Computed values

We ran DFT-r2SCAN on monoclinic double perovskite Sr2CaMoO6 and found that its E_form is -2.9 eV atom⁻¹.